Simulation summary

Task: estimate the DFT (r2SCAN) result for Y2V4Zn3N3 (C2/c).
Answer: net magnetization 0.00 μB/atom

Task: estimate the DFT (r2SCAN) result for Ca2YAgS4 (P2/m).
Answer: DOS effective mass md* of the conduction band 1.0 m_e, effective density of states in the conduction band at room temperature 2.7e+19 per cm³, energy separation between the two lowest conduction bands 1.77 eV, hole effective mass mh* 0.90 m_e, effective hole mass for density of states calculations 1.4 m_e and effective DOS Nv (T = 300 K) 4.1e+19 per cm³